Computed values

Task: estimate the DFT-r2SCAN result for an unsaturated Si bond with three Si back-bonds near the SiO2/Si0.75Ge0.25(001) interface, Si0.75Ge0.25 being strained to Si (0.8 Å into the Si0.75Ge0.25 from interface 2, total charge +1, reaction: Si-H + H on an anion → bare Si + H2) (remark: one path at one site in one model; the H2 is bound to the site; the same calculation in HSE06 missed its lab check).
Answer: transition-state energy relative to an isolated neutral dangling bond, gas-phase H2 and a hole at the valence-band maximum of Si0.75Ge0.25 0.84 eV and ΔE of the final state (reference: dangling bond alone at q = 0, free H2, one hole at the Si0.75Ge0.25 VBM) 0.61 eV